Calculated properties

DFT (r2SCAN) gives orthorhombic MgZnHgTe3 (No. 44) (+2% biaxial strain in (001), no Poisson relaxation) a mean nearest-neighbour distance of 2.774 Å, a minimum distance from Hg to its nearest neighbors of 2.862 Å and a longest Hg–neighbour distance in the first coordination sphere of 2.873 Å.